At the HSE06+SOC level, holes in Pd₃P₂Se₆S₂ (space group P3̄m1) shows a S (900 K, doping 1e+18 cm⁻³) of 775 μV K⁻¹, a S (900 K, doping 1e+19 cm⁻³) of 577 μV K⁻¹, a S (900 K, doping 1e+20 cm⁻³) of 378 μV K⁻¹ and a S (900 K, doping 1e+21 cm⁻³) of 179 μV K⁻¹. According to r2SCAN, GaSi₃C₃N (space group Pm) has a calculated band gap of 3.03 eV.